Simulation summary

An O atom (bonded to 2 In, 1 Ga and 1 Zn; 3.61 Å from the defect) at interstitial H (charge -1; as H on metal; nearest metals Ga at 1.6 Å, In at 2.9 Å, In at 3.1 Å, Zn at 3.2 Å and In at 3.3 Å) in amorphous phase of In-Ga-Zn-O with 10:1:1 cation stoichiometry was studied in HSE06 on r2SCAN geometries (remark: such values missed their lab check; a learned potential made the glass; the structure isn't a minimum in HSE06; usually not the lowest form at this charge), where its quadrupole coupling C_Q of ¹⁷O equals 1.48 MHz.

Within HSE06 on r2SCAN geometries, an O atom (bonded to 2 In and 1 Ga; 2.69 Å from the defect) at an O vacancy holding one H (charge +1; as H on metal; the missing O was bonded to 3 In; nearest metals In at 2.0 Å, In at 2.5 Å, In at 3.2 Å, In at 3.3 Å and Ga at 3.5 Å) in amorphous phase of In-Ga-Zn-O with 3:2:1 cation stoichiometry (remark: such values missed their lab check; a learned potential made the glass) is found to have a quadrupole coupling C_Q of ¹⁷O of 5.24 MHz.

An O atom (bonded to 3 In; 2.77 Å from the defect) at interstitial H (charge -1; as H on metal; nearest metals In at 1.9 Å, In at 2.1 Å, In at 2.9 Å, In at 3.3 Å and In at 3.4 Å) in amorphous In2O3 was studied in HSE06 on r2SCAN geometries (remark: such values missed their lab check; a learned potential made the glass; usually not the lowest form at this charge), where its quadrupole coupling C_Q of ¹⁷O equals 5.27 MHz.

An O atom (bonded to 1 Ga and 3 Zn; 3.88 Å from the defect) at interstitial H (charge -1; as H on metal; nearest metals Zn at 1.7 Å, Zn at 1.7 Å, Ga at 2.6 Å, Ga at 3.0 Å and Zn at 3.4 Å) in Ga-Zn-O in the amorphous phase (Ga:Zn at. ratio 1:1) was studied in HSE06 on r2SCAN geometries (remark: such values missed their lab check; a learned potential made the glass; the structure isn't a minimum in HSE06; usually not the lowest form at this charge), where its quadrupole coupling C_Q of ¹⁷O equals -3.67 MHz.

Within LAK on r2SCAN geometries, an O atom (bonded to 2 In and 2 Zn; 3.22 Å from the defect) at an O vacancy holding one H (charge +1; as H on metal; the missing O was bonded to 1 In, 1 Ga and 1 Zn; nearest metals Ga at 1.7 Å, Zn at 1.8 Å, In at 2.3 Å, Zn at 3.4 Å and In at 3.5 Å) in amorphous phase of In-Ga-Zn-O with 5:1:3 cation stoichiometry (remark: such values missed their lab check; a learned potential made the glass) is found to have a quadrupole coupling C_Q of ¹⁷O of 2.98 MHz.

An O atom (neighbours Ga at 1.82 Å (which has 4 O), Ga at 1.95 Å (5 O), Ga at 1.96 Å (4 O); 3.38 Å from the defect) at an O vacancy holding one H (charge -1; as H on metal; the missing O was bonded to 2 Ga and 1 Zn; nearest metals Ga at 1.6 Å, Ga at 1.6 Å, Zn at 2.3 Å, Ga at 2.9 Å and Ga at 3.1 Å) in Ga-Zn-O in the amorphous phase (Ga:Zn at. ratio 5:1) was studied in HSE06 on r2SCAN geometries (remark: such values missed their lab check; a learned potential made the glass; metals trap two of the electrons), where its quadrupole coupling C_Q of ¹⁷O equals 5.80 MHz and its field-gradient asymmetry η equals 0.32.

Within LAK on r2SCAN geometries, an O atom (bonded to 1 In and 2 Ga; 3.73 Å from the defect) at interstitial H (charge +1; as a hydroxyl; nearest metals Ga at 2.4 Å, Ga at 2.6 Å, In at 2.6 Å, Zn at 2.8 Å and In at 3.3 Å) in amorphous In-Ga-Zn oxide (In:Ga:Zn = 1:4:1) (remark: such values missed their lab check; a learned potential made the glass; includes a lasting rearrangement of the glass) is found to have a quadrupole coupling C_Q of ¹⁷O of 5.34 MHz.

An O atom (neighbours Ga at 1.88 Å (which has 4 O), Ga at 1.91 Å (4 O), Ga at 1.91 Å (4 O); 2.65 Å from the defect) at interstitial H (charge -1; as H on metal; nearest metals Zn at 1.7 Å, Zn at 1.7 Å, Ga at 2.5 Å, Ga at 3.1 Å and Ga at 3.3 Å) in Ga-Zn-O in the amorphous phase (Ga:Zn at. ratio 2:1) was studied in HSE06 on r2SCAN geometries (remark: such values missed their lab check; a learned potential made the glass; usually not the lowest form at this charge; includes a lasting rearrangement of the glass), where its quadrupole coupling C_Q of ¹⁷O equals 6.61 MHz and its field-gradient asymmetry η equals 0.31.

Within HSE06 on r2SCAN geometries, an O atom (bonded to 1 In and 2 Ga; 3.42 Å from the defect) at interstitial H (charge +1; as a hydroxyl; nearest metals Ga at 2.5 Å, Ga at 2.6 Å, Ga at 2.6 Å, Zn at 2.7 Å and In at 2.8 Å) in amorphous phase of In-Ga-Zn-O with 2:3:1 cation stoichiometry (remark: such values missed their lab check; a learned potential made the glass) is found to have a quadrupole coupling C_Q of ¹⁷O of 4.67 MHz.

An O atom (bonded to 3 Ga; 2.35 Å from the defect) at an O vacancy holding one H (charge -1; as H on metal; the missing O was bonded to 1 In and 2 Ga; nearest metals Ga at 1.7 Å, In at 1.8 Å, Ga at 2.2 Å, Ga at 3.2 Å and Ga at 3.3 Å) in amorphous In-Ga oxide (In:Ga = 1:5) was studied in LAK on r2SCAN geometries (remark: such values missed their lab check; a learned potential made the glass; metals trap two of the electrons, and in HSE06 such forms are almost never as stable as charge +1), where its quadrupole coupling C_Q of ¹⁷O equals 5.70 MHz.

Within HSE06 on r2SCAN geometries, an O atom (bonded to 2 In and 1 Ga; 3.18 Å from the defect) at interstitial H (charge -1; as H on metal; nearest metals In at 1.8 Å, In at 2.3 Å, Ga at 2.5 Å, In at 3.2 Å and Ga at 3.5 Å) in In-Ga-O in the amorphous phase (In:Ga at. ratio 2:1) (remark: such values missed their lab check; a learned potential made the glass; usually not the lowest form at this charge) is found to have a quadrupole coupling C_Q of ¹⁷O of 4.72 MHz.

Within DFT-r2SCAN, an O atom (bonded to 1 Ga and 3 Zn; 2.64 Å from the defect) at interstitial H (charge -1; as a hydroxyl; nearest metals Zn at 2.4 Å, Zn at 2.4 Å, Zn at 2.4 Å, Ga at 2.6 Å and In at 2.7 Å) in amorphous phase of In-Ga-Zn-O with 1:3:2 cation stoichiometry (remark: such values missed their lab check; a learned potential made the glass; metals trap two of the electrons, and in HSE06 such forms are almost never as stable as charge +1; includes a lasting rearrangement of the glass) is found to have a quadrupole coupling C_Q of ¹⁷O of -1.17 MHz and a field-gradient asymmetry η of 0.15.